First-principles data

Within PBEsol, GeTl2Se2O8 (R-3m) is found to have a computed direct band gap of 3.206 eV.
potassium lanthanum selenide (KLaSe2) (P-3m1) was studied in r2SCAN, where its computed direct band gap equals 3.034 eV.
Within HSE06, plattnerite (plumbic oxide) (-1.5% uniaxial strain along [100]) is found to have a computed direct band gap of 0.493 eV, a strain energy of 0.622 meV/atom and a σ (uniaxial, tension positive) of -0.991 GPa.
Within HSE06, zinc gallium selenide (Zn3Ga2Se6) (R3) (+2% uniaxial strain along [0001]) is found to have a computed direct band gap of 2.246 eV.
Rb2NaLiTe2 (P-4m2) (on the lattice of Cs2NaLiTe2) was studied in r2SCAN, where its computed direct band gap equals 2.595 eV.
Within mTASK, MgPSe2Br (C2/m) is found to have a computed direct band gap of 1.387 eV.
Within HSE12, Ag3Cd2BiO6 (C2/m) (remark: doubtful) is found to have a computed direct band gap of 1.331 eV.
Within r2SCAN, scandium indium gallium nitride (Sc2InGa2N5) (I4mm) is found to have a computed direct band gap of 1.173 eV.
PbGeSeTe (R3m) was studied in revPBE0, where its computed direct band gap equals 1.352 eV.
Within r²SCAN+D3(BJ), InSbSSe2 (P3m1) (+4.5% shear strain between [11-20] and [1-100]) is found to have a computed direct band gap of 0.765 eV.
MgZnIn4O8 (F-43m) was studied in vdW-DF-cx, where its computed direct band gap equals 1.651 eV.
Within mBJ, Mg3ZnO4 (Pmm2) (at 16 GPa) is found to have a computed direct band gap of 5.201 eV.